Calculated properties

crystal; system; theory; remark; E_segr vs the same defect in bulk MoSi2 (<0 = bound) [eV]
diffusion of the pair of substitutional S and a vacancy on Si sites along the coincidence interface of tetragonal MoSi2(110) with β-Si3N4(0001); 3:1 lattice match, 29.9° rotation, strains of 3.1% and 2.8% in Si3N4; RPBE; "the same calculation in r2SCAN missed its lab check; an idealized interface"; -1.52
diffusion of the interstitial O along the coincidence interface of tetragonal MoSi2(110) with Ti-terminated TiN(111); matched at 4:9 surface cells, rotated by 0.1°, TiN strained by 0.9% and 0.6%; RPBE; "the same calculation in r2SCAN missed its lab check; an idealized interface"; -3.44
diffusion of the pair of substitutional Cu and a vacancy on Si sites along the (211) twin boundary in C11b MoSi2; -; DFT-PBEsol; not checked against measurements; -1.75
diffusion of the Si vacancy along the coincidence interface of tetragonal MoSi2(110) with Ti(0001); 4:9 coincidence cell, rotation angle 0.1°, Ti strained by 2.8% and 2.5%; DFT-PBEsol; "the same calculation in r2SCAN missed its lab check; an idealized interface"; -1.26